According to RPBE//r2SCAN+rVV10, the etch step (*Si)SiF3 → *SiF + SiF2(g) (SiF2 leaving; once the site has reacted with 2 HF) on slab of Si(110) whose top-layer atoms are each capped with one H (lateral cell size: 1.25 nm²) (remark: not checked against measurements; may include the relief of strain in an etched pit) has a reaction energy (to the adsorbed products, before desorption) of -0.18 eV. At the rev-vdW-DF2//r2SCAN+rVV10 level, the reaction O-GaEt2* + OH → O-GaEt(OH)* + Et (ligand's substitution by a radical; following O-H* + GaEt3 → O-GaEt2* + C2H6; the grafted Ga is bonded to one O and one OH of the surface) on alpha-cristobalite SiO2 (101) surface, single silanol coverage 4.9 /nm² (1.63 nm² simulation cell) (remark: not checked against measurements) shows a reaction energy (from the separated reactants to the separated products) of -1.71 eV, a reaction energy (from the separated reactants to the separated products, at the best site found) of -1.94 eV, a reaction energy (from the separated reactants to the adsorbed products, before desorption) of -2.02 eV and a desorption energy of the gaseous product of 0.30 eV. According to optB88-vdW//rev-vdW-DF2, the reaction Mo(C6H6)2* + O* → Mo(C6H6)* + cyclo[CH(O)CHCHCHCHCH]* on Mo(321) (remark: this method puts whole depositions too far uphill; an adsorbate's ring lies on the surface, and has nearly left its metal) has a reaction energy (each species adsorbed separately) of 0.90 eV. At the optB88-vdW//rev-vdW-DF2 level, MoN(PF3)3* → MoN(PF3)2* + PF3* on the Mo/N-terminated β-Mo2N(001) surface (remark: this method puts whole depositions too far uphill; the program warned about an electronic state) shows a reaction energy (each species adsorbed separately) of -0.09 eV.